Computed values

Formula & Space group & Functional & Lightness (L*) & a* & Color parameter b* & C* (CIELAB color) \\
\hline
Zn17MgSr & No. 160 & r²SCAN & 90 & -1 & -1 & 1 \\
Ru5Sc2B4 & No. 55 & r²SCAN & 77 & -1 & -1 & 1 \\